compound & theory & remark & thermodynamic threshold (T = 0 K) [eV] \\
\hline
gas-phase DEA channel Pt(PF₃)₃ + e⁻ → Pt(PF₃)₂ + PF₃⁻ & ωB97M-V//ωB97X-D3(BJ) & not checked against measurements & 1.73 \\
the gas-phase dissociative electron attachment e⁻ + MnH → Mn + H⁻ & B2GP-PLYP-D3(BJ)//ωB97X-D3(BJ) & not checked against measurements; a ground state's spin is unsure & 0.93 \\
gas-phase dissociative ionization e⁻ + SbEt3 → SbEt2⁺ + C2H5 + 2 e⁻ & CCSD(T)//ωB97X-D3(BJ) & not checked against measurements & 9.67 \\
gas-phase dissociative ionization e⁻ + BMe2(iPr) → BMe(iPr)⁺ + CH3 + 2 e⁻ & B2GP-PLYP-D3(BJ)//ωB97X-D3(BJ) & not checked against measurements & 10.13 \\
F⁻ production by DEA to gas-phase InF₂I with InFI as the neutral fragment & ωB97M-V//ωB97X-D3(BJ) & not checked against measurements & 1.09 \\
polar dissociation of an isolated GeF(NH₂) molecule to GeF⁺ and NH₂⁻ by electron impact & CCSD(T)//ωB97X-D3(BJ) & not checked against measurements & 10.67 \\
gas-phase dissociative ionization e⁻ + CoCp(PH3) → Co(PH3)⁺ + Cp + 2 e⁻ & r²SCAN-D4//ωB97X-D3(BJ) & not checked against measurements & 10.06 \\
gas-phase dissociative electron attachment e⁻ + HfH(NMe2)3 → HfH(NMe2)2 + NMe2⁻ & B2GP-PLYP-D3(BJ)//ωB97X-D3(BJ) & not checked against measurements & 3.93 \\
dissociative electron capture by gaseous BClI to give BI⁻ and atomic chlorine & CCSD(T)//ωB97X-D3(BJ) & not checked against measurements & 3.00 \\
Br⁻ production by DEA to gas-phase SbBr₂ with SbBr as the neutral fragment & r²SCAN-D4//ωB97X-D3(BJ) & not checked against measurements & -0.58 \\
ion-pair dissociation of gaseous Al(AsH₃) into Al⁻ and AsH₃⁺ by electron impact & CCSD(T)//ωB97X-D3(BJ) & not checked against measurements & 9.44 \\
dissociative electron capture by gaseous BHFCl to give BHCl⁻ and atomic fluorine & ωB97M-V//ωB97X-D3(BJ) & not checked against measurements & 6.54 \\